Computed values

Task: estimate the r2SCAN with HSE06 band edges result for oxygen-site carbon (C_O) in 2H delafossite CuO2Y (remark: further charges may be stable).
Answer: spectral width of the emission at room temperature (h⁺ capture, initial q = -1) 0.44 eV

Task: estimate the r2SCAN+U+rVV10 result for the (310) face of chromium(IV) fluoride in #15 (F termination above F and 2 F).
Answer: surface energy γ 0.27 J/m2

Task: estimate the r2SCAN with HSE06 band edges result for phosphorus-site silicon (Si_P) in wurtzite boron monophosphide in #186 (in the growth limit that most favours this defect).
Answer: formation energy at the VBM for charge state 0 1.43 eV and formation energy at the VBM for charge state -1 1.50 eV

Task: estimate the r²SCAN result for a hole trapped by its own lattice distortion in Cu6NbSe8Ta in #216 (remark: no self-trapped carrier was found).
Answer: E_ST 0.00 eV